Simulation summary

Mo2SbSe2 (space group P21/m), 121Sb Mössbauer spectrum by DFT-r2SCAN → Sb isomer shift relative to InSb 0.08 mm/s, Sb Mössbauer quadrupole coupling constant e²qQ -13.51 mm/s, V<sub>zz</sub>(Sb) 30.8 ×10²¹ V/m², electric field gradient asymmetry η at the antimony nucleus 0.36